Relaxed structures from a DFT study of these cases:
- an N dangling bond (backed by two Si and one Ga) with added F near the interface of Si3N4 on the polar faces of GaN
- an N dangling bond (backed by two Si and one Ga) near the interface of Si3N4 on the polar faces of GaN

They can include metastable forms and reference structures, such as a clean host or a free molecule. Learned potentials proposed many of the starting structures, and made any amorphous part.

A periodic cell (FGa75H20N146Si50, charge +3, net moment 1 μB), relaxed in r2SCAN:
292
Lattice="11.4786 0 0 -0.4415 11.4701 0 -0.2932 -0.2245 23.9293" pbc="T T T"
H 7.213 10.304 0.008
N 10.155 1.233 0.433
N 0.022 6.635 0.542
N 9.177 4.407 0.683
N 10.525 9.639 0.748
N 6.979 1.97 0.775
N 3.833 2.722 0.83
N 0.745 3.578 0.836
N 6.124 4.986 0.754
N 2.167 8.865 0.793
N 4.295 11.095 0.772
N 8.284 7.357 0.909
N 5.254 8.088 0.865
N 1.674 0.468 1
N 3.039 5.778 1.008
N 7.405 10.408 0.994
Ga 8.716 2.506 1.247
Ga 10.102 7.843 1.335
Ga 9.212 10.974 1.303
Ga 6.537 0.28 1.446
Ga 0.302 1.749 1.39
Ga 5.702 3.181 1.41
Ga 10.925 4.891 1.424
Ga 4.831 6.286 1.418
Ga 1.703 7.086 1.389
Ga 0.807 10.117 1.375
Ga 3.463 0.924 1.479
Ga 2.542 4 1.494
Ga 7.847 5.564 1.457
Ga 3.919 9.346 1.484
Ga 6.995 8.625 1.55
N 0.351 1.736 3.331
N 8.788 2.501 3.256
N 10.957 4.831 3.336
N 1.688 7.087 3.335
N 10.099 7.848 3.291
N 0.811 10.134 3.32
N 9.21 10.934 3.277
N 6.524 0.196 3.39
N 3.462 0.947 3.398
N 5.645 3.258 3.359
N 2.561 4.007 3.404
N 7.862 5.549 3.371
N 4.791 6.311 3.358
N 6.989 8.608 3.448
N 3.901 9.363 3.395
Ga 1.675 0.45 4.009
Ga 10.067 1.226 3.992
Ga 7.005 1.991 3.966
Ga 3.906 2.736 4.042
Ga 0.783 3.516 4.013
Ga 9.195 4.263 3.983
Ga 6.097 5.022 4.022
Ga 3.016 5.808 4.011
Ga -0.074 6.6 4.018
Ga 8.34 7.334 4.015
Ga 2.124 8.869 4.021
Ga 10.512 9.647 3.968
Ga 7.445 10.422 4.005
Ga 5.222 8.086 4.057
Ga 4.347 11.149 4.062
N 10.084 1.212 5.939
N 6.997 1.979 5.924
N 0.803 3.5 5.949
N 9.203 4.265 5.925
N 3.015 5.798 5.945
N 8.336 7.337 5.946
N 10.527 9.642 5.916
N 7.446 10.404 5.948
N 1.683 0.444 5.951
N 3.895 2.732 5.973
N 6.101 5.027 5.952
N -0.07 6.578 5.95
N 5.216 8.081 5.98
N 2.12 8.867 5.953
N 4.335 11.149 5.992
Ga 6.555 0.198 6.602
Ga 3.441 0.953 6.629
Ga 0.367 1.714 6.618
Ga 8.754 2.479 6.582
Ga 5.67 3.235 6.599
Ga 2.573 4.013 6.603
Ga 10.966 4.783 6.584
Ga 7.874 5.547 6.56
Ga 4.778 6.291 6.614
Ga 1.705 7.079 6.598
Ga 10.094 7.873 6.595
Ga 6.997 8.615 6.577
Ga 3.888 9.36 6.614
Ga 0.8 10.139 6.627
Ga 9.208 10.9 6.607
N 8.752 2.473 8.526
N 5.663 3.223 8.546
N 2.579 4.004 8.549
N 10.981 4.78 8.529
N 7.868 5.553 8.492
N 1.719 7.073 8.532
N 10.103 7.894 8.537
N 6.989 8.608 8.515
N 3.887 9.339 8.546
N 6.542 0.176 8.557
N 3.44 0.951 8.575
N 0.381 1.698 8.573
N 4.778 6.27 8.555
N 0.815 10.131 8.587
N 9.21 10.892 8.559
Ga 9.187 4.277 9.101
Ga -0.058 6.597 9.12
Ga 8.331 7.339 9.118
Ga 5.23 8.066 9.145
Ga 10.081 1.207 9.193
Ga 6.989 1.958 9.188
Ga 3.894 2.731 9.214
Ga 0.827 3.485 9.194
Ga 6.125 5.003 9.164
Ga 3.005 5.78 9.209
Ga 2.131 8.844 9.226
Ga 7.441 10.377 9.185
Ga 4.314 11.123 9.174
Ga 1.701 0.426 9.285
Ga 10.541 9.667 9.281
N 9.174 4.304 11.026
N -0.059 6.628 11.042
N 8.348 7.354 11.035
N 10.062 1.219 11.133
N 6.144 4.967 11.121
N 5.241 8.018 11.081
N 4.275 11.069 11.108
N 6.989 1.936 11.159
N 3.893 2.733 11.178
N 0.816 3.499 11.156
N 2.996 5.768 11.176
N 2.144 8.809 11.18
N 7.432 10.365 11.151
N 1.715 0.413 11.269
N 10.556 9.725 11.307
Ga 10.935 4.85 11.531
Ga 6.478 0.123 11.705
Ga 8.772 2.534 11.696
Ga 7.884 5.601 11.711
Ga 4.797 6.226 11.711
Ga 10.091 7.888 11.727
Ga 6.997 8.561 11.702
Ga 3.931 9.259 11.749
Ga 0.346 1.707 11.843
Ga 5.67 3.197 11.767
Ga 1.665 7.036 11.822
Ga 3.491 0.93 11.861
Ga 2.579 4.003 11.877
Ga 9.128 10.975 11.868
Ga 0.927 10.086 12.005
H 3.806 1.106 13.444
H 0.232 1.606 13.39
N 6.11 -0.063 13.536
F 0.549 4.547 13.502
N 10.709 5.305 13.53
N 8.956 2.912 13.556
N 8.159 5.757 13.629
N 4.995 6.064 13.621
N 9.998 7.856 13.637
N 6.98 8.234 13.592
N 4.064 8.651 13.745
N 1.409 7.107 13.756
N 9.037 -0.048 13.929
N 5.596 3.104 13.883
N 2.992 4.171 13.875
N 1.57 9.784 13.952
H 6.58 3.329 14.078
Si 9.147 4.502 14.125
H 4.279 9.591 14.115
Si 8.413 7.416 14.162
Si 5.491 7.587 14.207
Si -0.216 6.902 14.297
Si 4.631 4.608 14.409
Si 5.618 1.277 14.549
Si 2.396 8.323 14.488
H 9.342 10.934 14.484
H 0.426 2.657 14.578
Si 6.971 11.127 14.607
Si 8.838 1.663 14.714
Si 0.903 10.571 15.246
N 7.253 1.332 15.26
N 0.563 3.225 15.416
Si 2.112 3.906 15.374
N 1.569 0.77 15.474
N 10.683 10.665 15.667
N 9.171 4.305 15.792
N 4.667 0.464 15.891
N 10.043 1.799 15.946
N 3.354 2.769 15.874
N 5.694 7.625 15.916
N 8.47 7.847 15.866
N 6.589 10.149 15.929
N -0.39 6.798 16.033
N 4.75 4.826 16.124
N 2.811 8.029 16.179
Si -0.067 0.843 16.25
Si 3.044 1.153 16.253
Si 10.56 3.422 16.262
H 9.024 5.126 16.364
N 1.952 5.272 16.432
Si 7.038 8.568 16.451
Si 9.802 7.596 16.919
Si 4.38 7.929 16.91
N 1.284 10.014 16.895
Si 5.283 10.857 16.915
Si 4.58 3.347 17.015
H 6.435 2.038 17.062
Si 3.462 5.4 17.223
Si 0.478 5.756 17.179
Si -0.368 10.219 17.289
N 4.249 9.58 17.53
Si 2.51 9.165 17.602
N 5.716 2.342 17.727
N 11.038 4.237 17.665
N 2.61 1.355 17.906
H 6.813 6.038 17.861
N 10.305 8.932 17.943
N -0.117 0.34 17.996
N 9.399 6.45 18.114
N 4.076 6.699 18.118
N 6.865 0.109 18.171
H 1.967 0.65 18.247
N 3.504 3.99 18.2
N 7.091 8.755 18.162
N 0.606 6.749 18.61
H 8.751 2.154 18.658
Si 7.932 5.997 18.814
Si 2.673 2.716 18.94
Si 7.386 10.352 18.878
N 9.644 2.213 19.141
Si 10.062 3.896 19.101
Si 5.938 1.257 19.16
N 2.12 8.847 19.341
Si 10.369 0.689 19.399
N 8.364 4.435 19.368
Si 10.569 6.52 19.396
N 8.99 10.677 19.501
Si 10.121 9.303 19.646
Si 6.511 8.125 19.728
Si 4.288 6.286 19.84
Si 1.615 7.271 19.947
N 4.991 -0.07 19.961
N 1.31 3.028 19.986
N 3.808 2.298 20.13
N 10.944 4.99 20.124
N 5.43 4.902 20.181
N 2.575 5.859 20.284
N 7.503 6.864 20.271
N 9.91 7.782 20.338
N 4.903 7.926 20.288
N 6.652 9.755 20.322
N 6.398 2.473 20.377
Si 7.115 4.036 20.444
N 2.147 0.319 20.499
Si 1.15 4.662 20.621
N -0.017 9.887 20.608
Si 1.723 10.062 20.575
Si 3.78 0.734 20.789
Si 4.894 3.366 20.753
Si 4.792 9.732 20.803
Si 1.126 1.585 21.047
N 10.989 0.934 21.133
H -0.38 10.702 21.118
Si 8.698 7.386 21.48
H 0.178 8.236 21.539
N 0.719 7.37 21.582
N 3.141 9.878 21.681
Si 7.272 10.099 21.917
N 8.36 0.296 22.143
N 7.358 4.302 22.184
N 8.219 8.758 22.341
N 4.497 3.648 22.416
N 0.816 4.829 22.355
N 9.55 6.027 22.373
N 5.539 10.143 22.412
H 7.555 0.838 22.482
N 4.071 0.934 22.476
Si 9.797 1.264 22.469
N 10.12 3.042 22.519
N 1.649 2.248 22.574
H 5.478 6.128 22.568
Si -0.163 6.236 22.637
Si 8.964 4.404 22.836
Si 5.787 4.728 22.927
Si 4.061 10.822 22.944
Si 3.431 2.4 23.032
Si 0.362 3.345 23.035
H 1.93 8.62 23.699
H 10.129 9.382 23.657
H 7.934 7.291 23.828
H 5.015 7.928 23.775

A periodic cell (FGa75H20N146Si50, charge +4), relaxed in r2SCAN:
292
Lattice="11.4786 0 0 -0.4415 11.4701 0 -0.2932 -0.2245 23.9293" pbc="T T T"
H 7.233 10.283 0.019
N 10.157 1.23 0.435
N 0.027 6.631 0.544
N 9.179 4.402 0.687
N 6.985 1.966 0.82
N 3.835 2.714 0.839
N 0.753 3.565 0.84
N 6.123 4.981 0.764
N 2.166 8.858 0.819
N 10.534 9.635 0.77
N 4.295 11.093 0.78
N 1.68 0.447 0.907
N 3.044 5.773 0.928
N 8.295 7.35 0.925
N 5.259 8.081 0.883
N 7.41 10.399 1.005
Ga 8.742 2.501 1.26
Ga 9.223 10.965 1.317
Ga 0.365 1.698 1.379
Ga 5.683 3.183 1.423
Ga 10.939 4.878 1.431
Ga 4.775 6.274 1.42
Ga 1.753 7.051 1.384
Ga 10.118 7.844 1.353
Ga 0.827 10.158 1.383
Ga 6.528 0.257 1.458
Ga 3.401 0.907 1.474
Ga 2.563 4.051 1.482
Ga 7.843 5.56 1.469
Ga 3.915 9.336 1.496
Ga 6.994 8.612 1.564
N 0.352 1.736 3.338
N 8.789 2.498 3.261
N 10.962 4.828 3.341
N 1.69 7.085 3.349
N 10.102 7.844 3.305
N 0.813 10.126 3.346
N 9.215 10.932 3.288
N 6.529 0.194 3.4
N 3.467 0.944 3.408
N 5.651 3.254 3.37
N 2.566 4.003 3.41
N 7.868 5.544 3.38
N 4.803 6.311 3.376
N 3.906 9.361 3.408
N 6.995 8.606 3.461
Ga 1.677 0.445 4.001
Ga 10.08 1.225 3.991
Ga 7.009 1.988 3.971
Ga 3.901 2.73 4.036
Ga 0.792 3.508 4.006
Ga 9.202 4.263 3.985
Ga 6.099 5.026 4.024
Ga 3.02 5.806 3.999
Ga -0.062 6.599 4.019
Ga 8.346 7.331 4.018
Ga 2.122 8.863 4.022
Ga 10.523 9.643 3.973
Ga 7.453 10.419 4.009
Ga 5.226 8.083 4.061
Ga 4.344 11.149 4.062
N 10.089 1.214 5.944
N 7.002 1.979 5.932
N 9.209 4.265 5.93
N 3.019 5.798 5.948
N 10.53 9.641 5.927
N 1.688 0.446 5.959
N 3.899 2.733 5.978
N 0.808 3.5 5.953
N 6.106 5.025 5.96
N -0.067 6.576 5.959
N 8.34 7.337 5.953
N 5.221 8.084 5.99
N 2.126 8.868 5.965
N 7.45 10.405 5.955
N 4.34 11.152 6
Ga 6.559 0.198 6.599
Ga 3.443 0.955 6.624
Ga 0.374 1.716 6.615
Ga 8.761 2.48 6.58
Ga 5.673 3.236 6.595
Ga 2.576 4.017 6.597
Ga 10.973 4.783 6.582
Ga 7.88 5.547 6.556
Ga 4.78 6.292 6.607
Ga 1.71 7.077 6.592
Ga 10.098 7.872 6.592
Ga 7.002 8.614 6.573
Ga 3.892 9.36 6.61
Ga 0.805 10.142 6.622
Ga 9.214 10.902 6.603
N 8.758 2.476 8.53
N 5.666 3.226 8.55
N 10.987 4.782 8.535
N 7.874 5.556 8.494
N 1.723 7.076 8.535
N 10.107 7.897 8.542
N 6.995 8.611 8.517
N 6.547 0.18 8.562
N 3.446 0.958 8.584
N 0.387 1.704 8.582
N 2.584 4.007 8.552
N 4.783 6.275 8.556
N 3.892 9.344 8.552
N 0.821 10.139 8.595
N 9.216 10.897 8.562
Ga 9.192 4.28 9.095
Ga -0.054 6.6 9.113
Ga 8.335 7.343 9.112
Ga 5.236 8.069 9.136
Ga 10.087 1.212 9.188
Ga 6.994 1.964 9.179
Ga 3.897 2.741 9.212
Ga 0.834 3.491 9.196
Ga 6.128 5.008 9.153
Ga 3.01 5.784 9.2
Ga 2.134 8.847 9.216
Ga 7.449 10.379 9.172
Ga 4.32 11.127 9.163
Ga 1.706 0.433 9.281
Ga 10.545 9.669 9.269
N 9.176 4.311 11.027
N -0.057 6.633 11.043
N 8.352 7.361 11.036
N 10.07 1.226 11.136
N 6.148 4.975 11.116
N 5.247 8.025 11.08
N 7.442 10.367 11.144
N 4.28 11.075 11.114
N 6.993 1.942 11.158
N 3.897 2.747 11.19
N 0.822 3.509 11.169
N 3.001 5.777 11.171
N 2.146 8.814 11.18
N 1.729 0.425 11.291
N 10.561 9.731 11.308
Ga 10.937 4.855 11.52
Ga 6.496 0.127 11.676
Ga 8.777 2.54 11.687
Ga 7.884 5.607 11.696
Ga 4.801 6.232 11.698
Ga 10.094 7.893 11.716
Ga 7.001 8.568 11.694
Ga 3.933 9.259 11.734
Ga 3.511 0.949 11.833
Ga 0.349 1.72 11.848
Ga 5.68 3.209 11.762
Ga 1.669 7.037 11.806
Ga 2.579 4.024 11.903
Ga 9.136 10.98 11.851
Ga 0.926 10.092 11.987
H 0.225 1.599 13.399
N 6.125 -0.067 13.513
H 3.956 1.155 13.474
F 0.517 4.529 13.537
N 10.704 5.308 13.533
N 8.95 2.918 13.552
N 8.149 5.768 13.625
N 5.006 6.064 13.614
N 9.994 7.854 13.634
N 6.977 8.249 13.595
N 4.062 8.648 13.746
N 1.405 7.11 13.752
N 9.028 -0.044 13.93
N 5.589 3.116 13.879
N 2.972 4.192 13.868
N 1.56 9.773 13.954
H 6.567 3.336 14.099
Si 9.139 4.509 14.116
H 4.274 9.588 14.119
Si 8.405 7.424 14.158
Si 5.492 7.588 14.2
Si -0.222 6.899 14.296
Si 4.601 4.604 14.384
Si 5.538 1.271 14.487
Si 2.399 8.32 14.478
H 9.338 10.941 14.478
H 0.415 2.64 14.585
Si 6.965 11.122 14.601
Si 8.824 1.663 14.697
N 7.217 1.326 15.219
Si 0.892 10.56 15.247
N 0.561 3.186 15.439
Si 2.112 3.896 15.352
N 1.577 0.755 15.479
N 10.675 10.676 15.665
N 9.164 4.313 15.786
N 4.657 0.444 15.883
N 10.015 1.797 15.945
N 3.343 2.761 15.907
N 5.692 7.621 15.916
N 8.468 7.851 15.866
N 6.574 10.145 15.922
N -0.393 6.802 16.035
N 4.73 4.825 16.11
Si -0.073 0.86 16.24
N 2.809 8.026 16.176
Si 3.05 1.139 16.255
Si 10.543 3.418 16.259
H 9.017 5.137 16.356
N 1.938 5.259 16.435
Si 7.034 8.567 16.449
Si 9.799 7.6 16.918
Si 4.379 7.918 16.911
N 1.268 10.002 16.894
Si 5.276 10.859 16.907
Si 4.578 3.349 17.009
H 6.423 2.027 17.052
Si 3.449 5.399 17.217
Si 0.465 5.748 17.175
Si -0.382 10.233 17.287
N 4.233 9.578 17.516
Si 2.496 9.16 17.608
N 5.7 2.325 17.715
N 11.018 4.239 17.662
N 2.6 1.335 17.912
H 6.808 6.042 17.862
N 10.297 8.939 17.942
N -0.116 0.353 17.995
N 9.397 6.465 18.126
N 4.066 6.696 18.116
N 6.849 0.107 18.164
H 1.882 0.681 18.213
N 3.508 3.992 18.204
N 7.085 8.76 18.159
N 0.6 6.747 18.609
H 8.731 2.151 18.683
Si 7.929 5.994 18.813
Si 2.675 2.712 18.941
Si 7.379 10.359 18.879
N 9.637 2.215 19.141
Si 10.05 3.893 19.097
Si 5.917 1.256 19.16
N 2.113 8.842 19.339
Si 10.371 0.701 19.411
N 8.362 4.438 19.369
Si 10.571 6.523 19.403
N 8.986 10.689 19.49
Si 10.109 9.322 19.637
Si 6.511 8.137 19.727
Si 4.289 6.28 19.838
Si 1.613 7.266 19.946
N 4.987 -0.084 19.955
N 1.317 3.025 19.977
N 3.839 2.28 20.096
N 10.951 4.989 20.11
N 5.435 4.898 20.162
N 2.574 5.858 20.282
N 7.516 6.879 20.269
N 9.891 7.794 20.339
N 4.904 7.923 20.279
N 6.653 9.761 20.323
N 6.405 2.469 20.364
N 2.147 0.318 20.49
Si 7.123 4.03 20.454
Si 1.156 4.654 20.632
N -0.027 9.886 20.605
Si 1.721 10.062 20.579
Si 3.78 0.726 20.791
Si 4.898 3.362 20.756
Si 4.787 9.732 20.812
N 10.991 0.931 21.135
Si 1.128 1.585 21.056
H -0.394 10.689 21.138
N 0.679 7.359 21.548
Si 8.691 7.383 21.51
H 0.172 8.245 21.536
N 3.133 9.876 21.677
Si 7.261 10.11 21.927
N 8.356 0.3 22.136
N 7.356 4.298 22.184
N 0.792 4.825 22.34
N 8.207 8.763 22.341
H 7.549 0.852 22.449
N 4.505 3.635 22.409
N 9.548 6.022 22.364
N 5.529 10.148 22.406
N 4.079 0.936 22.467
Si 9.799 1.26 22.501
N 10.121 3.037 22.512
N 1.668 2.278 22.55
H 5.479 6.117 22.558
Si -0.166 6.23 22.667
Si 8.963 4.392 22.849
Si 5.779 4.724 22.949
Si 0.37 3.342 23.05
Si 4.053 10.824 22.966
Si 3.43 2.399 23.051
H 1.933 8.626 23.727
H 10.16 9.39 23.679
H 7.937 7.277 23.845
H 5.009 7.912 23.793

A periodic cell (FGa75H20N146Si50, charge +2), relaxed in r2SCAN:
292
Lattice="11.4786 0 0 -0.4415 11.4701 0 -0.2932 -0.2245 23.9293" pbc="T T T"
H 7.235 10.293 0.019
N 10.16 1.235 0.437
N 0.03 6.634 0.544
N 9.182 4.407 0.686
N 6.989 1.968 0.792
N 3.838 2.718 0.838
N 0.758 3.57 0.837
N 6.128 4.984 0.765
N 2.168 8.861 0.819
N 10.537 9.638 0.771
N 4.3 11.096 0.779
N 1.684 0.444 0.883
N 3.051 5.778 0.906
N 8.299 7.356 0.925
N 5.262 8.083 0.885
N 7.414 10.405 1.006
Ga 8.734 2.501 1.253
Ga 10.125 7.845 1.348
Ga 9.228 10.972 1.312
Ga 6.532 0.274 1.45
Ga 0.379 1.695 1.368
Ga 5.694 3.176 1.413
Ga 10.944 4.879 1.425
Ga 4.769 6.272 1.417
Ga 1.765 7.047 1.374
Ga 0.834 10.169 1.38
Ga 3.393 0.908 1.464
Ga 2.573 4.066 1.474
Ga 7.845 5.563 1.465
Ga 3.918 9.341 1.491
Ga 6.997 8.617 1.56
N 0.354 1.74 3.334
N 8.793 2.503 3.263
N 10.965 4.832 3.339
N 1.691 7.089 3.346
N 10.104 7.847 3.305
N 0.815 10.124 3.346
N 9.218 10.936 3.288
N 6.532 0.196 3.397
N 3.472 0.947 3.403
N 5.653 3.258 3.366
N 2.569 4.004 3.406
N 7.871 5.548 3.379
N 4.809 6.315 3.376
N 3.908 9.363 3.406
N 6.999 8.611 3.46
Ga 1.68 0.448 3.989
Ga 10.084 1.232 3.987
Ga 7.011 1.993 3.962
Ga 3.903 2.733 4.03
Ga 0.798 3.51 4
Ga 9.206 4.265 3.981
Ga 6.1 5.027 4.021
Ga 3.023 5.808 3.989
Ga -0.058 6.602 4.015
Ga 8.349 7.334 4.015
Ga 2.123 8.865 4.019
Ga 10.527 9.647 3.97
Ga 7.454 10.425 4.005
Ga 5.228 8.084 4.058
Ga 4.346 11.154 4.057
N 10.09 1.217 5.944
N 7.004 1.982 5.928
N 9.211 4.269 5.929
N 3.021 5.802 5.943
N 10.53 9.645 5.927
N 1.689 0.449 5.953
N 3.902 2.737 5.974
N 0.809 3.504 5.95
N 6.109 5.028 5.959
N -0.066 6.58 5.957
N 8.342 7.34 5.952
N 5.224 8.088 5.989
N 2.129 8.871 5.963
N 7.452 10.408 5.954
N 4.341 11.154 5.997
Ga 6.56 0.202 6.597
Ga 3.445 0.959 6.619
Ga 0.376 1.719 6.611
Ga 8.761 2.483 6.577
Ga 5.673 3.238 6.593
Ga 2.579 4.019 6.592
Ga 10.975 4.786 6.58
Ga 7.88 5.55 6.556
Ga 4.782 6.294 6.603
Ga 1.713 7.081 6.589
Ga 10.1 7.876 6.592
Ga 7.003 8.619 6.574
Ga 3.894 9.365 6.609
Ga 0.808 10.146 6.618
Ga 9.215 10.905 6.603
N 8.757 2.48 8.529
N 5.667 3.229 8.547
N 2.585 4.012 8.546
N 10.987 4.786 8.533
N 7.875 5.56 8.494
N 1.723 7.08 8.532
N 10.107 7.901 8.541
N 6.996 8.615 8.518
N 3.893 9.347 8.549
N 6.548 0.183 8.559
N 3.446 0.96 8.576
N 0.387 1.707 8.577
N 4.784 6.278 8.553
N 0.821 10.141 8.59
N 9.215 10.9 8.563
Ga 9.193 4.284 9.097
Ga -0.052 6.603 9.114
Ga 8.336 7.346 9.114
Ga 5.235 8.073 9.137
Ga 10.088 1.216 9.188
Ga 6.994 1.966 9.183
Ga 3.897 2.743 9.211
Ga 0.836 3.494 9.194
Ga 6.128 5.01 9.155
Ga 3.01 5.788 9.2
Ga 2.136 8.851 9.217
Ga 7.446 10.385 9.179
Ga 4.319 11.132 9.167
Ga 1.707 0.436 9.28
Ga 10.547 9.674 9.273
N 9.177 4.314 11.026
N -0.056 6.638 11.042
N 8.352 7.363 11.036
N 10.068 1.23 11.134
N 6.147 4.976 11.116
N 5.247 8.029 11.079
N 7.437 10.374 11.149
N 4.278 11.08 11.107
N 6.993 1.944 11.159
N 3.895 2.749 11.18
N 0.824 3.513 11.162
N 3.001 5.783 11.165
N 2.147 8.819 11.178
N 1.724 0.426 11.277
N 10.561 9.735 11.308
Ga 10.94 4.858 11.522
Ga 6.484 0.131 11.698
Ga 8.775 2.543 11.691
Ga 7.884 5.61 11.704
Ga 4.8 6.235 11.703
Ga 10.095 7.897 11.721
Ga 7.001 8.571 11.697
Ga 3.934 9.268 11.739
Ga 0.352 1.722 11.842
Ga 5.674 3.208 11.765
Ga 1.671 7.043 11.812
Ga 3.502 0.951 11.852
Ga 2.583 4.028 11.908
Ga 9.133 10.985 11.859
Ga 0.93 10.098 11.995
H 0.23 1.605 13.39
N 6.107 -0.067 13.529
H 3.867 1.13 13.452
F 0.522 4.548 13.514
N 10.7 5.318 13.528
N 8.954 2.922 13.554
N 8.152 5.769 13.627
N 5.01 6.068 13.612
N 9.995 7.867 13.635
N 6.979 8.249 13.592
N 1.402 7.123 13.75
N 4.064 8.653 13.743
N 9.031 -0.037 13.93
N 5.589 3.112 13.874
N 2.974 4.195 13.851
N 1.57 9.79 13.953
H 6.567 3.34 14.09
Si 9.142 4.514 14.118
H 4.281 9.595 14.11
Si 8.41 7.426 14.158
Si 5.493 7.588 14.2
Si -0.221 6.91 14.293
Si 4.592 4.609 14.379
Si 5.586 1.28 14.524
Si 2.398 8.33 14.48
H 9.336 10.946 14.481
H 0.43 2.647 14.577
Si 6.964 11.137 14.603
Si 8.828 1.672 14.709
N 7.236 1.34 15.246
Si 0.902 10.572 15.248
Si 2.133 3.896 15.338
N 0.575 3.21 15.418
N 1.575 0.767 15.481
N 10.682 10.674 15.666
N 9.176 4.314 15.785
N 4.664 0.452 15.891
N 10.037 1.804 15.941
N 3.358 2.758 15.9
N 5.695 7.63 15.913
N 8.47 7.854 15.864
N 6.587 10.155 15.926
N -0.391 6.805 16.031
N 4.732 4.828 16.105
Si -0.065 0.855 16.248
Si 10.564 3.425 16.249
N 2.811 8.034 16.173
Si 3.049 1.151 16.264
H 9.033 5.134 16.361
N 1.947 5.263 16.425
Si 7.037 8.574 16.449
Si 9.801 7.602 16.916
Si 4.38 7.925 16.908
N 1.277 10.008 16.896
Si 5.281 10.861 16.912
Si 4.577 3.348 17.006
H 6.431 2.037 17.054
Si 3.454 5.399 17.212
Si 0.478 5.753 17.17
Si -0.374 10.229 17.288
N 4.244 9.579 17.523
Si 2.504 9.164 17.606
N 5.713 2.34 17.719
N 11.031 4.241 17.655
N 2.607 1.341 17.919
H 6.811 6.043 17.856
N 10.299 8.94 17.941
N -0.119 0.348 17.995
N 9.396 6.46 18.114
N 4.07 6.698 18.111
N 6.857 0.111 18.169
N 3.509 3.995 18.202
N 7.09 8.763 18.159
H 1.953 0.648 18.262
N 0.602 6.753 18.603
H 8.745 2.153 18.662
Si 7.929 5.997 18.811
Si 2.674 2.718 18.939
Si 7.383 10.36 18.88
N 9.643 2.217 19.135
Si 10.056 3.897 19.091
Si 5.926 1.263 19.159
N 2.114 8.848 19.34
Si 10.374 0.7 19.41
N 8.361 4.438 19.361
Si 10.57 6.525 19.395
N 8.988 10.688 19.496
Si 10.115 9.316 19.642
Si 6.51 8.134 19.728
Si 4.286 6.285 19.835
Si 1.611 7.271 19.947
N 4.988 -0.07 19.955
N 1.307 3.03 19.969
N 3.824 2.296 20.113
N 10.943 4.993 20.106
N 5.431 4.903 20.163
N 2.572 5.862 20.277
N 7.508 6.872 20.265
N 9.897 7.791 20.333
N 4.902 7.928 20.278
N 6.653 9.761 20.322
N 6.403 2.475 20.368
Si 7.121 4.036 20.45
N 2.148 0.323 20.496
Si 1.145 4.658 20.625
N -0.022 9.891 20.604
Si 1.723 10.068 20.58
Si 3.782 0.737 20.794
Si 4.898 3.368 20.758
Si 4.788 9.739 20.809
N 10.993 0.937 21.134
Si 1.131 1.594 21.055
H -0.385 10.701 21.127
Si 8.695 7.383 21.494
H 0.174 8.245 21.534
N 0.696 7.368 21.559
N 3.139 9.882 21.676
Si 7.264 10.108 21.924
N 8.361 0.297 22.143
N 7.361 4.303 22.182
N 0.79 4.831 22.335
N 8.208 8.759 22.336
N 4.512 3.642 22.413
N 9.549 6.029 22.366
N 5.532 10.151 22.406
H 7.562 0.836 22.501
N 4.08 0.941 22.47
Si 9.803 1.263 22.498
N 1.673 2.291 22.545
N 10.123 3.041 22.515
H 5.488 6.12 22.562
Si -0.163 6.237 22.658
Si 8.967 4.398 22.845
Si 5.785 4.725 22.949
Si 3.431 2.405 23.048
Si 0.377 3.35 23.046
Si 4.055 10.831 22.962
H 1.936 8.63 23.727
H 10.164 9.394 23.68
H 7.945 7.283 23.844
H 5.012 7.914 23.795
